DFT results

optB88-vdW//rev-vdW-DF2 gives the reaction Ru(CH3)Cp(CO)2* + H* → RuCp(CO)2* + CH4* on Ru(0001) (remark: the same calculation in rev-vdW-DF2 missed its lab check; the path may rise further; only an estimate, as no saddle converged) an activation energy relative to the separately adsorbed reactants of 1.21 eV.

HSE gives a near-interface O vacancy with 2 N substituted for 2 O beside it, for amorphous HfO2 on amorphous InGaZn4O7 (0.2 Å into the amorphous HfO2 from interface 1) (remark: one site in one model; the defect moves or rebonds away from this site; a lower structure may be missing; not checked against measurements) an energy of the passivating reaction with atom exchange against N2 and O2 molecules (negative when exothermic), Fermi level mid-gap in amorphous InGaZn4O7 of 5.38 eV.

r²SCAN gives an H atom (of a hydroxyl; nearest O at 0.977 and 1.91 Å; its O has Ga at 1.89 Å (which has 4 O), In at 2.17 Å (5 O)) at interstitial H (charge +1; as a hydroxyl; nearest metals Ga at 2.5 Å, Ga at 2.7 Å, In at 2.8 Å, Ga at 3.3 Å and Ga at 3.9 Å) in low-density a-InGaZnO4 (ρ = 4.75 g/cm³) (remark: such values missed their lab check, which had only other elements; a learned potential made the glass; includes a lasting rearrangement of the glass) a ²H quadrupole coupling constant C_Q of 0.258 MHz and a quadrupolar asymmetry of 0.05.

rev-vdW-DF2 predicts that the reaction Ti(N(CH3)2)2(NH2)* → Ti(N(CH3)2)2* + NH2* on N/Ti-terminated TiN(100) (remark: this method missed its lab check) has an activation barrier relative to the adsorbed reactant of 1.40 eV.

r²SCAN gives silicon (Si) (Fd-3m) (in shear on (001) along [100], other stresses relaxed) (remark: past the first instability in r2SCAN) a shear-induced dilatation at 24.5% shear strain of -2.5 %, a shear-induced dilatation at 25.6% shear strain of -2.9 %, a shear-induced dilatation at 28% shear strain of -3.9 % and a shear-induced dilatation at 31.5% shear strain of -5.9 %.

r²SCAN gives N at the coincidence interface of Mo(110) with N-terminated wurtzite AlN(000-1) (one solute atom per 0.84 nm², matched at 6:5 surface cells, rotated by 19.5°, AlN strained by 1.4% and -0.6%) (remark: this method missed its lab check; an idealized interface, with no sites tried inside the AlN) a solute-induced change in the work of separation per solute atom in the Rice-Wang model, solute on the Mo side after fracture (negative = embrittling) of -0.86 eV and a change in the Griffith work of interfacial separation due to the solute (solute on the Mo fracture surface) of -0.16 J/m2.

ωB97M-V//ωB97X-D3(BJ) gives the gas-phase ion-pair formation e⁻ + SiH(NHtBu) → Si(NHtBu)⁺ + H⁻ + e⁻ (remark: not checked against measurements) a thermochemical threshold at 0 K of 8.55 eV.

a collision-limit estimate on r2SCAN-D4//PBE0-D3(BJ) predicts that the gas-phase reaction Cu(acac)(C2H4) → Cu(acac) + C2H4 (acac: acetylacetonato) (remark: not checked against measurements) has a log₁₀ of the upper-bound high-pressure-limit rate coefficient in s⁻¹ at 200 °C of -3.2, a log₁₀ of the upper-bound high-pressure-limit rate coefficient in s⁻¹ at 300 °C of 0.5 and a log₁₀ of the upper-bound high-pressure-limit rate coefficient in s⁻¹ at 400 °C of 3.2.

PBE0-D3(BJ)//ωB97X-D3(BJ) gives gaseous Ga(O2CH)3 (name: tris(formato)gallium) (remark: not checked against measurements) a first vertical ionization energy of 11.04 eV, an adiabatic ionization energy (rearranged cation) of 10.11 eV, an adiabatic electron affinity (AEA) for forming the rearranged anion of 1.06 eV and a VDE of the anion after isomerisation of 3.53 eV.

B3LYP-D4/C-PCM gives the first transition state in the aqueous oxidation of the Si-Si bond of Si(SiH3)2(OH)-SiH3 (a cluster model of silicon) by peracetic acid with HF (3 further explicit waters, etchant at 1 mol/L, its parts already together, multistep oxidation; at this point: Si-O forms and H transfer) a Si-Si bond distance (bond to the leaving group) of 2.360 Å, an imaginary-mode frequency ν_i (magnitude) of 74 cm^-1, a Si···O distance for the bond being formed of 2.040 Å and a bond angle between the attacking and departing groups of 83 deg.

r²SCAN predicts that Ge-doped InP (F-43m, 6.1×10²⁰ cm⁻³, 3.12% of P sites substituted) (periodic array of neutral dopants, at the undoped r2SCAN+rVV10 lattice) (remark: not checked against measurements) has a change in Fermi level penetration into the valence band caused by the spin–orbit interaction (undoped host, rigid-band model, matched hole concentration) of 0.028 eV.

rev-vdW-DF2 gives the elementary step AlH3F* → AlH2F* + H* at the Al/Rh-terminated (110) surface of RhAl a r(Al···H) of the scissile bond in the transition structure of 2.60 Å, a magnitude of the imaginary frequency at the transition state in the rigid-slab approximation of 332 cm^-1, a total net Bader charge of the adsorbed species in the TS geometry of -0.12 e and a ΔE_ZPE‡ for the forward reaction of -0.05 eV.

r2SCAN+rVV10 on rescaled rev-vdW-DF2 geometries gives Si-terminated IrSi(011) with one Ir atom 0.6 Å below the surface replaced by O (axes b < a < c, O relaxes off the site) (remark: the same calculation in rev-vdW-DF2 missed its lab check on pure metals) a substitution energy of O for Ir (O referenced to gas-phase H2O minus H2, Ir to solid Ir) of 0.63 eV and a segregation energy relative to the equivalent site 3.5 Å below the surface (negative if this site is favored) of -1.33 eV.

optB88-vdW//rev-vdW-DF2 gives SiSiSi on Rh(211) (remark: the same calculation in rev-vdW-DF2 missed its lab check; an adsorbate's atoms are at most weakly bonded to each other) a formation energy w.r.t. SiH4(g) + H2(g) of -6.28 eV.

LC-ωPBE-D3(BJ)/SMD//B3LYP-D4 gives the aqueous cleavage of the Si-O bond of Si(OSi(OH)3)(OH)2-OSi(OH)3 (a cluster model of SiO2) by HF2⁻ (3 further explicit waters, etchant at 1 mol/L, an alternative to the lowest path found, associative path) (remark: this method missed its lab check) an activation free energy at 25 °C (largest rise from the reactants or any earlier minimum) of 45.9 kJ/mol.

r2SCAN+rVV10//rev-vdW-DF2 gives *Al(C2H5)2I → *Al(C2H5)2 + *I on Al3Ti(110) (Al-terminated) (remark: the same calculation in rev-vdW-DF2 missed its lab check; the top lies below the separated reactants or products) an activation barrier relative to the adsorbed reactant of -0.02 eV and an energy of the activated complex relative to the reactant in the gas phase of -1.45 eV.